melt-quenched amorphous Mg20.8Al12.5Si4.2Ta4.2O58.3 | a learned potential | density 3.690 g/cm³ | number density 83.96 atoms/nm³ | mean coordination of the cations 4.749
melt-quenched amorphous Hf20.6Si5.2Al4.5La4.5O65.2 | r2SCAN with HSE06's shift (remark: a learned potential made the glass) | calculated Tauc gap 5.77 eV | refractive index at 633 nm 1.940
amorphous Si73Ge22Zn5 oxide | r2SCAN+rVV10 (remark: a learned potential made the glass) | density 2.723 g/cm³ | Young's modulus 63.4 GPa | mean coordination of the cations 3.98 | mean bond length 1.662 Å | formation energy -2.63 eV/atom
amorphous In72Zn28 oxide | r2SCAN with HSE06's shift (remark: a learned potential made the glass) | refractive index at 633 nm 2.156
melt-quenched amorphous Si31.6B2O66.3 | r2SCAN+rVV10 (remark: a learned potential made the glass) | density 2.211 g/cm³ | Young's modulus 64.1 GPa | mean coordination of the cations 3.94 | mean bond length 1.609 Å | formation energy -2.94 eV/atom
melt-quenched amorphous germanium-antimony-tellurium-selenium (13 at.% Ge, 8 at.% Sb, 20 at.% Te and 59 at.% Se) | r2SCAN+rVV10 (remark: a learned potential made the glass) | density 4.779 g/cm³ | Young's modulus 15.8 GPa | mean coordination 2.39 | mean bond length 2.508 Å | formation energy -0.0845 eV/atom
melt-quenched amorphous Zr18.4Ta10Al3.9O67.7 | r2SCAN with HSE06's shift (remark: a learned potential made the glass) | calculated Tauc gap 4.96 eV | refractive index at 633 nm 2.103
melt-quenched amorphous Hf13.7Ti10.6Y5.5Si4.5O65.8 | r2SCAN (remark: a learned potential made the glass) | static dielectric constant 18.4
melt-quenched amorphous Ta10.2Zr8.9La7.9Si5.9O67.1 | r2SCAN (remark: a learned potential made the glass) | static dielectric constant 18.0
melt-quenched amorphous Sn24.4Ga7.5Zn3.9O64.1 | r2SCAN with HSE06's shift (remark: a learned potential made the glass) | refractive index at 633 nm 2.059
melt-quenched amorphous indium-germanium-arsenic-selenium (10 at.% In, 23 at.% Ge, 35 at.% As and 32 at.% Se) | r2SCAN+rVV10 (remark: a learned potential made the glass) | density 4.969 g/cm³ | Young's modulus 30.7 GPa | mean coordination 3.16 | mean bond length 2.527 Å | formation energy -0.120 eV/atom
melt-quenched amorphous Si0.672C0.328:H (33 at.% H, 2.307 g/cm3) | r2SCAN+rVV10 (remark: a learned potential made the glass) | Young's modulus 120 GPa | mean bond length 2.079 Å | formation energy 0.139 eV/atom | pressure 3.7 GPa
amorphous Ga50Sn32In18 oxide | r2SCAN with HSE06's shift (remark: a learned potential made the glass) | refractive index at 633 nm 2.004
melt-quenched amorphous Zn35.8Al5.7In5.7O52.8 | r2SCAN+rVV10 (remark: a learned potential made the glass) | density 5.401 g/cm³ | Young's modulus 98.6 GPa | mean coordination of the cations 4.29 | mean bond length 1.984 Å | formation energy -1.81 eV/atom
amorphous Ti54Ta46 oxide | r2SCAN (remark: a learned potential made the glass) | static dielectric constant 23.5
melt-quenched amorphous Zn27.4Ga14.3Ge3.1O55.2 | r2SCAN with HSE06's shift (remark: a learned potential made the glass) | refractive index at 633 nm 1.936